We ran HSE on cubic Ba2GaNbO6 (Fm-3m) ((111) biaxial strain, ε = -3%) and found that its computed band gap is 4.8 eV.